Calculated properties

According to revPBE, ZrPdSn (F-43m, No. 216) has a Hill shear modulus of 54.17 GPa, a Hill Young's modulus E_H of 140.2 GPa, an elastic stiffness constant C11 of 173.4 GPa, an elastic stiffness constant C12 of 83.70 GPa and an elastic stiffness constant C44 of 61.47 GPa.
According to PBE, LiSbF₄ (R-3m, No. 166) has a Hill shear modulus of 14.13 GPa, a Hill Young's modulus E_H of 38.78 GPa, an elastic stiffness constant C11 of 99.63 GPa, an elastic stiffness constant C12 of 57.02 GPa and an elastic stiffness constant C13 of 33.17 GPa.
At the vdW-DF-cx level, PbZnSSe (R3m, No. 160) shows a Hill shear modulus of 26.55 GPa, a Hill Young's modulus E_H of 70.81 GPa, an elastic stiffness constant C11 of 98.59 GPa, an elastic stiffness constant C12 of 56.56 GPa, an elastic stiffness constant C13 of 55.08 GPa and an elastic stiffness constant C33 of 106.7 GPa.
According to PET-OMat-S+D3(BJ) (machine-learned potential), Li₂ZrSeO₆ (R3, No. 146) has a Hill shear modulus of 89.25 GPa, a Hill Young's modulus E_H of 220.9 GPa, an elastic stiffness constant C11 of 252.8 GPa, an elastic stiffness constant C12 of 59.50 GPa, an elastic stiffness constant C13 of 98.56 GPa and an elastic stiffness constant C33 of 247.8 GPa.
According to PET-OMat-S (machine-learned potential), Ni₂CuSn (Pm-3m, No. 221) has a Hill shear modulus of 24.50 GPa, a Hill Young's modulus E_H of 69.51 GPa, a maximum phonon frequency at Γ (simulation cell) of 236.2 cm-1, an energy relative to the Fm-3m ordering of 103.7 meV/atom and a Poisson's ratio (Voigt–Reuss–Hill average) of 0.418.
At the MACE-MPA-0 (machine-learned potential) level, PdCo4 (I4/mmm) shows a Hill shear modulus of 93.00 GPa, a Hill Young's modulus E_H of 240.2 GPa, an elastic stiffness constant C11 of 328.1 GPa, an elastic stiffness constant C12 of 81.94 GPa, an elastic stiffness constant C13 of 162.2 GPa and an elastic stiffness constant C33 of 260.5 GPa.
According to SevenNet-0+D3(BJ) (machine-learned potential), ordered Mg₀.₄Cd₀.₂Zn₀.₄O (R3m, No. 160) has a Hill shear modulus of 31.54 GPa, a Hill Young's modulus E_H of 86.96 GPa, an elastic stiffness constant C11 of 172.7 GPa, an elastic stiffness constant C12 of 89.97 GPa, an elastic stiffness constant C13 of 84.61 GPa and an elastic stiffness constant C33 of 214.3 GPa.
According to PBE, Cd3S2Se (P3m1) has a Hill shear modulus of 16.33 GPa, a Hill Young's modulus E_H of 44.23 GPa, an elastic stiffness constant C11 of 77.41 GPa, an elastic stiffness constant C12 of 39.25 GPa and an elastic stiffness constant C13 of 34.55 GPa.